[r2SCAN] YRuWO6 (yttrium ruthenium tungsten oxide) [Pna2_1]: largest atomic moment = 0.61 μB, magnetisation = 0.11 T, lead of parallel spins over the best other order = 4 meV per magnetic atom